Simulation summary

At the rev-vdW-DF2 level, the band of the O-H stretch of weakly hydrogen-bonded OH bonded to Si (one mode per cell) at the reacting site after the step O-H* + Si(nPr)(OMe)3 → O-Si(OMe)3* + C3H8 on α-cristobalite SiO2(101) with 4.9 single silanols per nm² (1.6 nm² cell) (remark: such values missed their lab check in r2SCAN+rVV10; the product may have lower forms) shows a harmonic frequency of 3573 cm^-1.